First-principles data

With DFT (LDA), we obtain for hexagonal SrAgSb (P6̄m2, No. 187) a bulk modulus of 55 GPa. With DFT (LDA), we obtain for tetragonal Mg₃RhCu₂ (P4/mmm, No. 123) a bulk modulus of 98 GPa. With DFT-PBEsol, we obtain for trigonal CaMg₂Sb₂ (P3̄m1, No. 164) (under 6 GPa pressure) a bulk modulus of 66 GPa. With DFT-PBEsol, we obtain for LaCuBi2 (P4/nmm) a bulk modulus of 65 GPa. Calculations on monoclinic Ca₂HfTiSb₄ (P2/m, No. 10) with MACE-MPA-0 (machine-learned potential) yield a bulk modulus of 50 GPa. With DFT-PBEsol, we obtain for Cs2H2S (I4/mmm) a bulk modulus of 17 GPa. With DFT-PBEsol, we obtain for Fr2PI3Br2 (Cm) a bulk modulus of 9 GPa. With MACE-MPA-0 (machine-learned potential), we obtain for rhombohedral Ca₂CuZn₃ (R3̄m, No. 166) a bulk modulus of 51 GPa. With HISS, we obtain for cubic SrGeBr₆ (Fm3̄m, No. 225) a bulk modulus of 20 GPa. With DFT-PBEsol, we obtain for Ta5Mo3 (P4/mmm) a bulk modulus of 235 GPa. Calculations on trigonal Pb₄CdSnSe₆ (P3̄m1, No. 164) with DFT-PBEsol yield a bulk modulus of 57 GPa. Calculations on tetragonal Ta₃Ni (P4/mmm, No. 123) with DFT-PBEsol yield a bulk modulus of 213 GPa. With DFT-PBEsol, we obtain for CsFeF6 (R-3m) a bulk modulus of 14 GPa. Calculations on trigonal TaMoSi₄C₆ (P3m1, No. 156) with MACE-MPA-0 (machine-learned potential) yield a bulk modulus of 186 GPa. With DFT-PBEsol, we obtain for Nb3Au (P4/mmm) a bulk modulus of 192 GPa. Calculations on Ti3InGa2 (P4/mmm) with PET-OMAD-S (machine-learned potential) yield a bulk modulus of 112 GPa. With DFT-PBEsol, we obtain for monoclinic Cd₂HgZnTe₄ (Cm, No. 8) a bulk modulus of 43 GPa. With rVV10, we obtain for Ta2CdCl6 (C2/m) a bulk modulus of 25 GPa. With DFT-PBEsol, we obtain for tetragonal LaCdSi (I4₁md, No. 109) a bulk modulus of 76 GPa. With DFT-HSE06, we obtain for TaCuSi2 (P4/nmm) a bulk modulus of 180 GPa. With DFT-PBEsol, we obtain for trigonal Lu₂ZrN₃ (P3̄m1, No. 164) a bulk modulus of 215 GPa. With PET-OMAD-S (machine-learned potential), we obtain for orthorhombic MoNbPd₄ (Pmmm, No. 47) a bulk modulus of 225 GPa. Calculations on Cr3Co4Ge2 (P-3m1) with PET-OMat-S (machine-learned potential) yield a bulk modulus of 173 GPa. Calculations on orthorhombic ReFeB₂ (Amm2, No. 38) with SevenNet-l3i5 (machine-learned potential) yield a bulk modulus of 299 GPa.